{"formula": "homogeneous gas-phase protolytic reaction between Ta(CH3)3Cl2 and PH3 producing Ta(CH3)2(PH2)Cl2 and CH4", "xc": "ωB97M-V//ωB97X-D3(BJ)", "Eckart tunneling factor at the highest transition state (100 °C)": 1.8, "Eckart tunneling factor at the highest transition state (200 °C)": 1.4, "Eckart tunneling factor at the highest transition state (300 °C)": 1.3, "Eckart tunneling factor at the highest transition state (400 °C)": 1.2}
{"formula": "zero-bias (short-circuit) capacitor with Ni(001) contacts on both faces of a P42/nmc ZrO2(100) layer", "case": "8 cation planes, same lattice as the polar phase, pseudocubic indices, fourfold axis parallel to the film plane along the polar phase's long axis, fcc Ni electrodes strained onto the film, abrupt monodomain", "xc": "r2SCAN+rVV10", "remark": "not checked against measurements", "lower principal strain of the electrode to fit the film (positive if tensile) [%]": -2.8, "higher principal strain of the electrode to fit the film (positive if tensile) [%]": 1.3}
{"formula": "Cl loss from MoOCl* to give MoO* and Cl* on the Si-terminated (110) facet of Mo3Si already carrying 11.8 O adatoms per nm²", "case": "lateral cell area: 1.35 nm²", "xc": "RPBE//rev-vdW-DF2", "remark": "the layer has a lower arrangement that the search missed; the barrier may be too high, as the path starts above the reactants' lowest state; the surface itself rearranges; the layer rearranges into a higher form than its reference, and a lower one may exist", "energy of the transition state less that on the clean surface, both relative to the gas [eV]": 1.52}
{"formula": "OH-terminated m-HfO2(001) (7.6 bridging OH nm⁻²)", "case": "surface Hf atom (bonded to 6 O, and to Cl of the adsorbate; 1.1 Å below the adsorbate-free surface's top heavy atom) beside intact adsorbed BCl3, adsorption density 0.95 nm⁻²", "xc": "HSE06 ΔSCF on r2SCAN+rVV10 geometries", "remark": "its lab check passed, but had no case like this; less sure for a transition metal in a compound", "core-level Hf 4f7/2 binding-energy shift (relative to the substrate's own line) [eV]": 0.47}
{"formula": "the reaction [CH3][N]1[SiH2]2[N]([CH3])[C]12[CH3]* → [CH3][N]1[SiH]2[N]([CH3])[C]12[CH3]* + H* on Ni/Si-terminated NiSi(010) (axes b < a < c)", "xc": "harmonic transition-state theory on rev-vdW-DF2", "remark": "this method missed its lab check on barriers; a pose with a barely broken bond is lower", "log10 of the backward rate constant in s⁻¹ (300 °C, per site at unit coverages)": 7.9}
{"formula": "reaction of Ti(N(CH3)2)4 with SiH2Cl2 in the gas phase to give TiH(N(CH3)2)3 and SiHCl2N(CH3)2", "xc": "PBE0-D3(BJ)//ωB97X-D3(BJ)", "remark": "not checked against measurements", "transition-state enthalpy at 298 K (relative to the separated reactants, singlet path, step 1 of 2) [kJ/mol]": -12.4}
{"formula": "amorphous Ga-Zn oxide (Ga:Zn = 1:5)", "case": "O atom (neighbours Zn at 1.92 Å (which has 4 O), Ga at 1.96 Å (5 O), Zn at 2.05 Å (4 O), Zn at 2.11 Å (4 O)), defect-free, quenched sample 6", "xc": "LAK ΔSCF on r2SCAN geometries", "remark": "not checked against measurements; a learned potential made the glass", "core-level O 1s binding-energy shift (relative to its element's mean in the defect-free film) [eV]": 0.08}
{"formula": "reaction HCOOH* → HCO* + OH* on Rh(111) precovered with 1.9 (MeCp) per nm²", "case": "lateral cell area: 1.57 nm²", "xc": "rev-vdW-DF2", "remark": "this method missed its lab check on clean surfaces' barriers; the clean surface's cell may differ in width", "energy of the transition state less that on the clean surface, both relative to the gas [eV]": -0.06}
{"formula": "the aqueous oxidation of the Si-Si bond of Si(OH)2-Si on an edge of a ten-atom cage cut from silicon and capped with H, as on a (100) face (a cluster model of silicon) by H2O2 with NH3", "case": "3 further explicit waters, etchant at 1 mol/L, its parts already together, multistep oxidation", "xc": "LC-ωPBE-D3(BJ)/SMD//B3LYP-D4", "remark": "this method missed its lab check; the change with temperature is unreliable", "log10 of the Eyring rate per bond in s⁻¹ (80 °C, 1 mol/L of preassociated etchant)": 1.3}
{"formula": "MgO", "sg": "Fm-3m", "case": "Ni on Mg's site, charge -1, spin 1/2, about D2h symmetry, nucleus: O with 5 Mg at 1.99 to 2.09 Å and 1 Ni at 2.23 Å, 2.23 Å from the atom with the most spin, mean of 2 alike", "xc": "r2SCAN on HSE06 geometries", "remark": "in a test radical the isotropic part was over 25% off the all-electron value", "isotropic ¹⁷O hyperfine coupling a [MHz]": -10.4, "axial ¹⁷O hyperfine coupling b (A∥ = a + 2b) [MHz]": -2.71}
{"formula": "Al/Ru-terminated RuAl(110) with adsorbed RuH(PF3)", "xc": "rev-vdW-DF2", "remark": "a ligand is bound by another atom than usual", "net Bader charge on the adsorbate [e]": -0.67, "work function change on adsorption (one adsorbate per 1.01 nm²) [eV]": 0.05, "highest harmonic wavenumber of the adsorbate [cm-1]": 1428}
{"formula": "a-In-Zn-O (cation ratio In:Zn = 5:1)", "case": "O atom (neighbours In at 2.14 Å (which has 5 O), In at 2.14 Å (6 O), In at 2.23 Å (6 O), In at 2.30 Å (6 O)), melt-quench model no. 6, without defects, 1 eV smearing, energy calibration from the experimental ZnO peak position", "xc": "LAK with a full core hole on r2SCAN geometries", "remark": "not checked against measurements; a learned potential made the glass", "peak cross-section of the O K-edge absorption (1st of 2 peaks) [Mb]": 1.15, "peak cross-section of the O K-edge absorption (2nd of 2 peaks) [Mb]": 0.73}
{"formula": "freestanding (110)-oriented tetragonal Hf0.5Zr0.5O2 (P42/nmc) thin film with a thickness of 6 cation layers", "case": "Miller indices referred to a 3.6 × 3.6 × 5.2 Å cell, alternating Hf and Zr planes, 4 H2O adsorbed per 26 Å² cell on each surface", "xc": "r2SCAN+rVV10", "remark": "not checked against measurements; the bare film is only metastable; some molecules are loosely bound and turn easily; sensitive to the arrangement of H", "change in ionisation energy from the bare film (from the bulk band edge, mean of both faces) [eV]": -1.47}
{"formula": "Ge dangling bond (backed by two Ge and one Si) with added Cl near the interface of SiO2 on relaxed Si0.25Ge0.75(001)", "case": "at a depth of 0.5 Å in the Si0.25Ge0.75 from interface 2", "xc": "DFT-HSE06", "remark": "one site in one model; the site was built around H, so may be tight; a lower structure may be missing; not checked against measurements", "binding energy (positive if bound) relative to a free Cl atom (charge 0 before and after) [eV]": 3.35, "binding energy (positive if bound) relative to a free Cl atom (Fermi level at the VBM of Si0.25Ge0.75) [eV]": 3.35, "binding energy (positive if bound) relative to a free Cl atom (Fermi level at mid-gap of Si0.25Ge0.75) [eV]": 3.27, "binding energy (positive if bound) relative to a free Cl atom (Fermi level at the CBM of Si0.25Ge0.75) [eV]": 2.86}
{"formula": "hydroxylated (101) face of α-cristobalite (SiO2) bearing 4.9 Q³ silanols per nm²", "case": "etch step (*O)ZrF3 + HF(g) → *OH + ZrF4(g) (HF breaking the last Zr-O back bond; once the site has reacted with 2 HF; Zr in place of the reacting Si atom; the site also has a dative bond to *OH), 1.63 nm² slab model", "xc": "HSE06-D3(BJ)//r2SCAN+rVV10", "remark": "not checked against measurements", "adsorption energy before reaction (negative if bound) [eV]": -0.55, "reaction energy (from the separated reactants to the separated products) [eV]": 0.95, "reaction energy (from the separated reactants to the separated products, at the best site found) [eV]": 0.84, "reaction energy (from the separated reactants to the adsorbed products, before desorption) [eV]": -0.67, "desorption energy of the gaseous product [eV]": 1.62}
{"formula": "monoclinic Ga2O3", "case": "(N_O + Zn_Ga) complex, defect charge 0, 3-fold O site (O–Ga 1.84–1.94 Å) and 4-fold Ga site (Ga–O 1.84–1.87 Å)", "xc": "DFT-r2SCAN", "Bader charge of Ga (one atom 3.9 Å from the defect's centre) [e]": 1.90, "Bader charge of O (one atom 4.8 Å from the defect's centre) [e]": -1.29}
{"formula": "H-passivated Si(111) (one H per top Si) after 7.8 per nm² of H-to-F exchange", "case": "one impact of a neutral 25 eV Ar atom, normal incidence, aimed 0.1 Å from the highest Si atom, on a line passing 0.10 Å from an F 1.6 Å above the top and 0.10 Å from an Si at the top, slab at 0 K, at the moment of greatest force on the projectile", "xc": "r2SCAN+rVV10 on r2SCAN geometries", "remark": "not checked against measurements; one trajectory, not a mean", "potential energy (relative to the slab at rest and the projectile far away) [eV]": 12.16}
{"formula": "amorphous In-Ga oxide (In:Ga = 1:2)", "case": "In atom (bonded to 5 O; 3.66 Å from the defect) at an O vacancy holding one H (charge -1; as H on metal; the missing O was bonded to 2 Ga; nearest metals Ga at 1.4 Å, Ga at 1.7 Å, Ga at 2.6 Å, In at 2.9 Å and In at 3.5 Å)", "xc": "DFT-r2SCAN", "remark": "such values missed their lab check, which had only other elements; a learned potential made the glass; metals trap two of the electrons, and in HSE06 such forms are almost never as stable as charge +1", "quadrupole coupling C_Q of ¹¹⁵In [MHz]": -195, "field-gradient asymmetry η": 0.56}
{"formula": "Ti2AlN", "sg": "P6_3/mmc, hexagonal", "case": "carbon trapped by the aluminum vacancy, C coordinated by 3 Ti and 2 Al, vacancy formation energy included, C from CH4 releasing H2, removed Al referenced to elemental Al", "xc": "RPBE on rescaled r2SCAN geometries", "remark": "not checked against measurements; a site further from the vacancy may bind it more", "solution energy (without zero-point energy) [eV]": 5.05, "solution energy (with zero-point energy from r2SCAN) [eV]": 4.48}
{"formula": "adsorbate-free Cu(111)", "case": "one impact of a neutral 5 eV F atom, θ = 0° from the surface normal, impact parameters b1 = 0.71 Å and b2 = 1.90 Å (both top-layer Cu), T_slab = 0 K, depth = 0 at the topmost host atom, negative above", "xc": "r2SCAN molecular dynamics", "remark": "the total energy wasn't well conserved; one trajectory, not a mean", "kinetic energy of the projectile (at 44.3 fs) [eV]": 4.64, "kinetic energy of the projectile (at 53.5 fs) [eV]": 4.45, "kinetic energy of the projectile (at 159.4 fs) [eV]": 1.90, "kinetic energy of the projectile (at 336.9 fs) [eV]": 1.85, "kinetic energy of the projectile (at 482.2 fs) [eV]": 1.35, "kinetic energy of the projectile (at 686.2 fs) [eV]": 0.62}
{"formula": "polar Pca2₁ ZrO2 with cation-site fractions of 6.25% Ba and 12.5% Nb", "case": "stress-free, one Zr26Nb4Ba2O64 SQS, homogeneous ferroelectric reversal, oxygen shifting across the cation planes via the Pbcm phase", "xc": "DFT (LDA)", "remark": "the same calculation in r2SCAN+rVV10 missed its lab check; real films switch at far lower fields", "intrinsic coercive field from the path's steepest slope (forward) [MV/cm]": 12.8, "intrinsic coercive field from the path's steepest slope (backward) [MV/cm]": 14.4}
{"formula": "am-InGaZnO4 with a surface OH concentration of 6.9 per nm²", "case": "C atom (bonded to H and 2 C; C-C 1.41 to 1.42 Å) of intact adsorbed Pt(MeCp)Me3, adsorption density 0.86 nm⁻²", "xc": "r2SCAN on r2SCAN+rVV10 geometries", "remark": "one small patch, and a learned potential made the glass; the surface is metastable, as it has a lower form; partly dissociated, with a bond stretched by over 18%; a bond of the surface opens", "Bader charge of C (ground state) [e]": -0.09, "Bader charge of C (with the core hole, counting its charge) [e]": -1.22, "adsorbate's gain of Bader electrons with the core hole (which overstates the charge transfer)": 0.18}
{"formula": "the gas-phase addition Ta((CH3)3CN)(N(CH3)2)3 + SiH2Cl2 → Ta(SiH2ClNC(CH3)3)(N(CH3)2)3Cl", "xc": "ωB97M-V//ωB97X-D3(BJ)", "remark": "not checked against measurements", "transition-state enthalpy at 298 K (relative to the separated reactants, singlet path, step 2 of 2) [kJ/mol]": -6.2}
{"formula": "InSb (F-43m) with Se on 3.12% of the Sb sites (4.5×10²⁰ cm⁻³)", "case": "periodic array of neutral dopants, at the undoped r2SCAN+rVV10 lattice, no spin-orbit coupling", "xc": "LAK on r2SCAN geometries", "remark": "not checked against measurements", "dopant scattering potential for electrons (rms matrix element times cell volume, between states 0.83 Å⁻¹ apart and 0.74 eV from the band edge) [eV Å³]": 240}
{"formula": "4H-SiC", "case": "(B_Si + Ge_Si) complex, 4H polytype, charge 0, spin 1/2, on the hexagonal site of Si and the hexagonal site of Si, about C1 symmetry, nucleus: Si with 4 C at 1.86 to 1.89 Å, 1.86 Å from the atom with the most spin, the lower in isotropic coupling's size of 2 such", "xc": "DFT-HSE06", "remark": "the isotropic part lacks core polarization", "isotropic ²⁹Si hyperfine coupling a [MHz]": 25.7, "axial ²⁹Si hyperfine coupling b (A∥ = a + 2b) [MHz]": 0.59}
{"formula": "wurtzite AlN", "sg": "P63mc", "case": "C on N's site next to C on N's site, charge 0, atom: C with 4 Al at 1.94 to 2.13 Å, part of the defect", "xc": "HSE06 ΔSCF on r2SCAN geometries", "remark": "such values missed their lab check", "core-level C 1s binding-energy shift (relative to C on N's site at charge -1) [eV]": 2.51}
{"formula": "A-type La2O3", "case": "(Y_La + O_i) complex, charge 0, on the O site with 6 La at 2.73 Å, atom: O with 1 O at 1.46 Å, 1 Y at 2.32 Å and 3 La at 2.49 to 3.12 Å, part of the defect", "xc": "DFT-r2SCAN", "Bader charge of O (ground state) [e]": -0.77}
{"formula": "cubic BAs", "case": "Bi_As, each chemical potential set to the energy per atom of the pure element", "xc": "DFT-HSE06", "remark": "not checked against measurements", "formation energy with Fermi level in mid gap [eV]": 2.53, "most stable charge with Fermi level in mid gap [e]": 0.00, "formation energy with Fermi level at valence band top (charge 0) [eV]": 2.53}
{"formula": "single yttrium atom on the (110) face of tantalum", "xc": "DFT-PBEsol", "remark": "the same calculation in r2SCAN+rVV10 missed its lab check on barriers", "hopping diffusion barrier in the easiest direction [eV]": 0.105}
{"formula": "MoC", "sg": "P-6m2, hexagonal", "case": "Pd impurity, chemical potentials bounded by the elemental phases or spontaneous vacancy formation, competing compounds not considered", "xc": "PBEsol on r2SCAN geometries", "remark": "the same calculation in r2SCAN missed its lab check; this route is in doubt", "equilibrium activation energy of diffusion by C vacancies, from its most stable site (Mo-rich) [eV]": 7.10, "equilibrium activation energy of diffusion by C vacancies, from its most stable site (C-rich) [eV]": 8.45}
{"formula": "β-Si3N4(0001) with 6.0 NH2 and 6.0 NH per nm²", "case": "reaction N-H* + GeMe4 → N-GeMe3* + CH4 (first ligand exchange), 1.50 nm² cell", "xc": "HSE06-D3(BJ)//r2SCAN+rVV10 with a CCSD(T) cluster correction", "remark": "not checked against measurements", "adsorption energy before reaction (negative if bound) [eV]": -0.48, "reaction energy (from the separated reactants to the separated products) [eV]": -0.73, "reaction energy (from the separated reactants to the adsorbed products, before desorption) [eV]": -0.88, "desorption energy of the gaseous product [eV]": 0.15}
{"formula": "gas-phase reaction Mo(cyclo[CH2CHCHCHCHCHCH])(CO)2 + Si(OH)(OSiH3)3 → MoH(OSi(OSiH3)3)(cyclo[CH2CHCHCHCHCHCH])(CO)2", "case": "second reactant: a molecular model of a lone silanol; surface modeled: silica", "xc": "ωB97M-V//ωB97X-D3(BJ)", "Eckart tunneling factor at the highest transition state (100 °C)": 1, "Eckart tunneling factor at the highest transition state (200 °C)": 1, "Eckart tunneling factor at the highest transition state (300 °C)": 1, "Eckart tunneling factor at the highest transition state (400 °C)": 1}